Crystal & Space group & System & Theory & Remark & Substitution energy E_sub [eV] \\
\hline
B2 SiCo & - & Co-site Ag (Ag_{Co}), 1 out of 16 & SevenNet-l3i5 (machine-learned potential) & - & 3.56 \\
B1 CdO & - & O-site F (F_{O}), 1 out of 16 & SevenNet-l3i5 (machine-learned potential) & - & -1.04 \\
C5Si & P3m1, trigonal & C-site As (As_{C}) (site 5 of 5), +0.75% (0001) biaxial strain ({111} of the parent cubic lattice), 1 out of 45 replaced & DFT (LDA) & doubtful: it includes the strain energy of another functional's geometry & 3.44 \\
Ti2Ta2Si3Ge & Pm, monoclinic & Ge-site As (As_{Ge}), 1 out of 4 & DFT-PBE & - & -0.13 \\
Ga4Al4P3As5 & Pm, monoclinic & Ga-site Sn (Sn_{Ga}) (site 4 of 4), 1 out of 8 & WC & doubtful: it includes the strain energy of another functional's geometry & 1.25 \\
SrAg4SbBi & R3m & Mg substituting for Ag (next to 9 Ag, 1 Bi, 3 Sb and 1 Sr), 1 in 16 & PET-MAD-S 1.6 (machine-learned potential) & - & -0.77 \\
NbMoB4 & P6/mmm, hexagonal & Nb-site Ta (Ta_{Nb}), 1 out of 4 & DFT-PBEsol & - & 0.23 \\
GaAlN2 & Cm, monoclinic & N-site O (O_{N}) (site 4 of 6), 1 out of 18 & DFT-PBE & - & -0.57 \\